## non-crystalline In-Zn oxide of metal composition In:Zn = 2:1, Zn atom (bonded to 4 O; to 5 O without the defect; 3.04 Å from the defect) at an O vacancy with one H 3.7 Å away (charge -1; as H on metal; the missing O was bonded to 1 In and 2 Zn; the metals nearest to the vacant site are Zn at 1.7 Å, In at 1.8 Å, Zn at 1.8 Å, Zn at 3.0 Å and In at 3.4 Å)
LAK on r²SCAN geometries results
remark: such values missed their lab check; a learned potential made the glass; it may ionize in a larger cell; metals trap two of the electrons, and in HSE06 such forms are almost never as stable as charge +1
quadrupole coupling C_Q of ⁶⁷Zn: -27.9 MHz

## conversion of adsorbed CH₃OH to adsorbed CH₂OH plus adsorbed hydrogen on Ru(0001) covered beforehand by 2.9 TMM per nm², 1.02 nm² cell, tmm: trimethylenemethane
RPBE//rev-vdW-DF2 results
activation barrier from the adsorbed reactant: 1.87 eV
reverse activation barrier from the separately adsorbed products: 0.49 eV
energy of the transition state relative to the gas-phase reactant: 1.92 eV

## polar Pca2₁ Hf₀.₅Zr₀.₅O₂ containing Sr on 6.25% of cation sites together with compensating O-site vacancies on 3.12% of O sites, in-plane lattice fixed to the polar phase's (111) plane at -2% biaxial strain, most stable orientation of this phase, one Hf₁₅Zr₁₅Sr₂O₆₂ special quasirandom structure
HSE06 on r²SCAN+rVV10 geometries results
remark: not checked against measurements
computed band gap (counting any defect levels): 5.3 eV

## MoCl₅(a) → MoCl₄(a) + Cl(a) on Si-terminated t-MoSi₂(112) predosed to a coverage of 5.6 I atoms/nm², cell cross-section 1.24 nm^2
harmonic transition-state theory on RPBE//rev-vdW-DF2 results
remark: the surface itself rearranges; the layer rearranges into a higher form than its reference, and a lower one may exist; the search may have missed a lower arrangement of the layer
log10 of the backward rate constant in s⁻¹ (300 °C, per site at unit coverages): 13.1

## rearranged form of fluorinated hexagonal La₂O₃(0001), with F, after adsorbing 5.0 HF per nm², 1.20 nm^2 surface supercell
rev-vdW-DF2//r²SCAN+rVV10 results
remark: a rebuilt layer, which a real surface needn't reach
shift of the vacuum level from the unmodified surface (against the potential deep in the slab): -0.54 eV

## clean Ir(111) surface, Cl atom (bonded to 3 Ir of the surface) of the adsorbed product of the step WCl5 → WCl4* + Cl*, surface coverage 0.98 nm⁻²
RPBE ΔSCF on r²SCAN+rVV10 geometries results
remark: not checked against measurements; the product may have lower forms
core-level Cl 2p3/2 binding-energy shift (relative to Cl bonded to H in gaseous HCl, after adding the adsorbate-free surface's work function): -3.31 eV

## adsorbate-free Ge(100) reconstructed p(2×2) with buckled dimers, reaction SiH2(NEt2)2 → SiH2(NEt2)* + NEt2* (dissociative adsorption), periodic surface cell, 1.28 nm²
rev-vdW-DF2//r²SCAN+rVV10 results
remark: not checked against measurements
adsorption energy before reaction (negative if bound): -1.12 eV
reaction energy (from the separated reactants to the product): -0.93 eV
reaction energy (from the separated reactants to the product, at the best site found): -1.12 eV

## RuSi (ruthenium monosilicide) (Pm3̄m, #221), La-for-Ru substitution
r²SCAN results
remark: not checked against measurements
solution energy (against bulk La and bulk Ru): 6.50 eV

## rock salt lead sulfide, Zr-for-Pb substitution, Δμ_i = 0 for all elements, relative to the elemental phases
r²SCAN+rVV10 with HSE06 band edges results
remark: not checked against measurements
formation energy with Fermi level in mid gap: -3.08 eV
most stable charge with Fermi level in mid gap: 2 e

## ferroelectric orthorhombic hafnium oxide, pair made of a F-for-O substitution and a Zr-for-Hf substitution, charge 0, spin 1/2, on the O site with 3 Hf at a mean 2.10 Å, about C1 symmetry, nucleus: O with 2 Hf at 2.01 to 2.09 Å and 1 Zr at 2.20 Å, 2.2 Å from the atom with the most spin
HSE results
remark: the electron may be partly the host's own
principal ¹⁷O hyperfine value (smallest in size): 0.30 MHz
principal ¹⁷O hyperfine value (middle in size): 0.79 MHz
principal ¹⁷O hyperfine value (largest in size): -13.0 MHz
core-polarization part of the isotropic ¹⁷O hyperfine coupling: 2.77 MHz

## clean Co(0001) surface, surface Co atom (bonded to 9 Co, and to Cl of the adsorbate; 0.1 Å above the adsorbate-free surface's top heavy atom; one of 4 alike) beside reacted WOCl4 (split into Cl3OW (on Co) and Cl (on Co)), surface coverage 1.19 nm⁻²
r²SCAN ΔSCF on r²SCAN+rVV10 geometries results
remark: its lab check passed, but had no case like this; its calibration, in a metal, may not carry over; other products may be lower; about the mean of a spin-split line
core-level Co 2p3/2 binding energy (from the Fermi level, calibrated to one measured line): 778.28 eV

## anatase titanium dioxide (I4₁/amd, #141), Y-for-Ti substitution, total magnetic moment 1 μB for q = 0 and 0 μB for q = -1
DD-r²SCAN results
remark: the same atoms are lower as another defect; the host also self-traps holes; such values missed their lab check
vertical photoionization energy (hole release from charge 0): 2.76 eV